With r2SCAN on HSE06 geometries, we obtain for N substituting for O next to N substituting for O (N_O–N_O) in sapphire (Al2O3) (charge +1, spin 1/2, about C1 symmetry, nucleus: Al with 4 O at 1.76 to 2.22 Å and 2 N at 1.86 to 2.05 Å, 2.05 Å from the atom with the most spin) (remark: the isotropic part lacks core polarization) an isotropic ²⁷Al hyperfine coupling a of -16.2 MHz and an axial ²⁷Al hyperfine coupling b (A∥ = a + 2b) of 3.60 MHz.
Calculations on As substituting for N (As_N) in 2H-AlN (charge +1, spin 1/2, about C3v symmetry, nucleus: Al with 3 N at 1.85 to 1.88 Å and 1 As at 2.27 Å, 2.27 Å from the atom with the most spin, mean of 3 alike) with r2SCAN on HSE06 geometries (remark: the isotropic part lacks core polarization) yield an isotropic ²⁷Al hyperfine coupling a of -10.9 MHz and an axial ²⁷Al hyperfine coupling b (A∥ = a + 2b) of 1.56 MHz.